Computed values

Task: estimate the r2SCAN result for PtAl4Ge5 [P-4m2].
Answer: formation energy per atom -0.20 eV atom⁻¹

Task: estimate the r²SCAN+U result for WMn2O4 [Fd-3m].
Answer: incompressibility 159 GPa

Task: estimate the r2SCAN result for RuAg4O5 [P4/mbm].
Answer: maximum on-site magnetic moment 0.98 Bohr magnetons, magnetic polarization J 0.00 T, magnitude of the spin polarisation P at the Fermi energy 0.00 % and FM stabilisation energy against the most favourable competing order -97.7 meV per magnetic atom

Q: What does r2SCAN give for MgTa2N4 [P-3m1]?
A: The cell volume per atom is 12.5 Å3/atom.